P on the Al site at the Σ5 (210)[001] symmetric tilt grain boundary of L1_2 Al₃Sc, 0.89 solute atoms per nm² by RPBE (remark: not checked against measurements) → segregation energy at the most favourable site relative to the corresponding bulk Al₃Sc site, negative if bound -0.86 eV